Computed values

Calculations on Zr2Pt2SnSi (R3m) with DFT-PBEsol yield an elastic constant C13 of 105.3 GPa, an elastic constant C33 of 262.9 GPa, an elastic constant C44 of 62.99 GPa, a VRH Poisson's ratio of 0.311, a longitudinal sound speed in the polycrystalline material of 4.980 km s⁻¹ and a S-wave velocity of the polycrystalline material of 2.607 km s⁻¹. With DFT (LDA), we obtain for MgZn2SeTe2 (P3m1) an elastic constant C13 of 33.73 GPa, an elastic constant C33 of 97.73 GPa, an elastic constant C44 of 16.95 GPa, a VRH Poisson's ratio of 0.325, a longitudinal sound speed in the polycrystalline material of 3.961 km s⁻¹ and a S-wave velocity of the polycrystalline material of 2.016 km s⁻¹. With DFT-PBEsol, we obtain for PtPbF6 (R-3) an elastic constant C13 of 11.50 GPa, an elastic constant C33 of 33.10 GPa, an elastic constant C44 of 19.76 GPa, a longitudinal sound speed in the polycrystalline material of 1.902 km s⁻¹, a S-wave velocity of the polycrystalline material of 1.176 km s⁻¹ and an elastic-constant Debye temperature T_D of 152.2 K. Calculations on scandium(III) selenide (R-3m) with DFT (LDA) yield an elastic constant C13 of 15.19 GPa, an elastic constant C33 of 54.70 GPa, an elastic constant C44 of 12.64 GPa and a VRH Poisson's ratio of 0.252. Calculations on ZrAl2Si (I4/mmm) with DFT-PBEsol yield an elastic constant C13 of 46.98 GPa, an elastic constant C33 of 217.8 GPa, an elastic constant C44 of 72.38 GPa, an unscreened plasma energy averaged over polarisation directions of 4.819 eV, a bare in-plane plasma frequency ω_p,ab of 4.468 eV and a ħω_p,c of 5.454 eV. Calculations on Cu2HgSiS4 (I-42m) with DFT-PBEsol yield an elastic constant C13 of 71.31 GPa, an elastic constant C33 of 105.3 GPa, an elastic constant C44 of 39.67 GPa, a VRH Poisson's ratio of 0.340, a longitudinal sound speed in the polycrystalline material of 4.843 km s⁻¹ and a S-wave velocity of the polycrystalline material of 2.383 km s⁻¹. With DFT-PBEsol, we obtain for Ga5P4Sb (I-4m2) an elastic constant C13 of 54.12 GPa, an elastic constant C33 of 119.8 GPa, an elastic constant C44 of 56.57 GPa, a VRH Poisson's ratio of 0.247, a calculated Vickers hardness (empirical relation) of 7.006 GPa and a longitudinal sound speed in the polycrystalline material of 5.502 km s⁻¹. Calculations on SrAuSb (P-6m2) with AM05 yield an elastic constant C13 of 18.46 GPa, an elastic constant C33 of 71.42 GPa, an elastic constant C44 of 19.84 GPa, a VRH Poisson's ratio of 0.282, a longitudinal sound speed in the polycrystalline material of 3.386 km s⁻¹ and a S-wave velocity of the polycrystalline material of 1.865 km s⁻¹.